First-principles data

tetragonal SiGe5N8 (space group I-4); r2SCAN+D3(BJ) (remark: doubtful: it includes the strain energy of another functional's geometry); formation energy: -0.34 eV/atom
tetragonal LaRu2P2 (space group I4/mmm), La-site Ba, 1-in-5 replacement; r²SCAN; N(E) within ~0.4 eV of E_F: 0.471 states/eV per atom
zinc-blende GaAs (space group F-43m), (110) surface, 6.1 Å film; GGA-PBE; γ_surf: 0.60 J/m^2; vs measured: surface energy 0.76 J/m² (single crystal, (110) face, double cantilever beam)
LiAgTa2Te6 (space group C2/m); r2SCAN+SOC (remark: doubtful: it includes the strain energy of another functional's geometry); formation energy: -0.38 eV/atom
tetragonal Ti2TaNbRu4 (space group P4/mmm), Ti-site Hf (site 1 of 2), 25% Hf doping; GGA-PBE (remark: doubtful); N(E) within ~0.4 eV of E_F: 0.854 states/eV per atom
delta′-Ti2N (space group I41/amd), Cl substituting for N, 1 in 10; GGA-PBEsol; N(E) within ~0.4 eV of E_F: 0.521 states/eV per atom
IrCuAl2, thin film exposing the (110) face, roughly 8 angstroms thick; rSCAN; work function: 4.93 eV
tetragonal copper cobalt sulfide (space group I41/amd); rev-vdW-DF2; N(E) within ~0.4 eV of E_F: 0.456 states/eV per atom